First-principles data

Q: What does PET-OMAD-S (machine-learned potential) give for a neutral silicon-site vacancy (next to 3 Mo, 5 Si and 2 W) in W2MoSi6 (Fmmm) (27-atom supercell, referenced to the pure elements)?
A: The formation energy is 2.29 eV.

Q: What does DFT-PBEsol give for ScZnAlO4 (R3m)?
A: The elastic constant C33 is 274.6 GPa, the elastic constant C44 is 52.20 GPa, the Poisson's ratio (Hill average) is 0.410, the longitudinal speed of sound in a polycrystal is 7.069 km/s, the transverse speed of sound in a polycrystal is 2.762 km/s and the elastic Debye temperature is 414.9 K.

Q: What does DFT (LDA) give for selenium-site bismuth (next to 3 Cd and 1 Zn) in CdZnSe2 (P3m1) (substituted fraction x = 1/16) (remark: doubtful: the moment doesn't fit the electron count, so bands are partly filled on this k-mesh)?
A: The net spin moment of the cell is 0.583 μB and the largest spin moment on one atom is 0.115 μB.

Task: estimate the DFT-PBE result for the (11-20) face of Cd5S3Se2 (R3m) (4.3 Å thick film).
Answer: electron affinity 3.89 eV

Q: What does HSE06@PBE give for W4Se7Te (P3m1)?
A: The calculated widest gap near the Fermi level is 1.274 eV and the calculated gap between filled and empty levels is 1.274 eV.

Task: estimate the RPBE result for the (010) face of W3Mo2 (Fmmm) (4.4 Å thick film) (remark: doubtful: it includes the strain energy of another functional's geometry).
Answer: surface energy 2.98 J/m²

Q: What does DFT-PBEsol give for the (001) surface of orthorhombic PtSi (Pnma) (8.9 Å film)?
A: The surface energy is 1.73 J/m².

Q: What does DFT-PBEsol give for the (0001) surface of α-Ti (P63/mmc) (4.6 Å film)?
A: The density of states within about 0.2 eV of the Fermi level is 2.027 states/eV per atom.

Task: estimate the DFT-r2SCAN result for a sheet of BiSbS3 (Cm) (2 layers) (remark: doubtful).
Answer: ionization energy 6.41 eV

Q: What does DFT-PBE give for YNbO4 (P21)?
A: The mean distance from Y to its 7 nearest neighbours is 2.316 Å.

Task: estimate the DFT (LDA) result for Cd2SeTe (P3m1).
Answer: formation energy -0.38 eV per atom

Task: estimate the DFT (LDA) result for cobalt-site nickel (12-fold site) in VWCo2Si2 (Pmc21) (dopant: Ni, 12.5%).
Answer: density of states within about 0.4 eV of the Fermi level 0.712 states/eV per atom

Task: estimate the DFT-PBEsol result for the (010) face of PtNiCu2 (Cm) (6.6 Å thick film).
Answer: surface energy 2.17 J/m²

Task: estimate the DFT (LDA) result for the (100) face of PdNiB (Pmn21) (4.6 Å thick film).
Answer: work function 5.15 eV

Q: What does HSE06@PBE give for a sheet of SnSSe (P2/m) (2 layers)?
A: The ionization energy is 6.56 eV.

Task: estimate the PET-OMat-S (machine-learned potential) result for the (111) face of L12 Pt3Zn (8.9 Å thick film).
Answer: surface energy 1.33 J/m²

Task: estimate the DFT-PBEsol result for As substituting for Ge in Si3C2Ge (I-4m2) (1 in 5).
Answer: substitution energy 0.17 eV

Q: What does DFT-PBE give for the (001) face of CrB-type VB (Cmcm) (7.4 Å thick film)?
A: The mean distance to the nearest neighbour is 1.967 Å, the distance between the film's outermost nuclei is 5.822 Å and the shortest distance between two atoms is 1.737 Å.

Task: estimate the DFT-PBE result for TiGaAl (I-4m2).
Answer: lattice constant a 3.951 Å and lattice constant c 24.37 Å

Q: What does GFN1-xTB (tight binding) give for MoTi3S8 (Cmmm) (remark: doubtful: it relaxed to a cell whose proportions differ from the given one's by over 8%)?
A: The calculated band gap is 0.00 eV.

Q: What does DFT (LDA) give for Fe2PBr (P4mm)?
A: The magnetic moment is 1.19 μB per atom.

Task: estimate the PBE+D3(BJ) result for the (11-20) face of Sr2NF (R-3m) (7.6 Å thick film) (remark: doubtful: it includes the strain energy of another functional's geometry).
Answer: surface energy 1.09 J/m²

Q: What does DFT-r2SCAN give for a neutral In vacancy in ScInCS (P3m1) (36-atom cell)?
A: The net spin moment of the cell is 1 μB and the largest spin moment on one atom is 0.125 μB.

Q: What does RPBE+D3+SOC give for a (100) film of Ga4AlP5 (~9 Å thick ({310} of the parent cubic lattice), outermost Ga replaced by In)?
A: The electron affinity is 3.14 eV.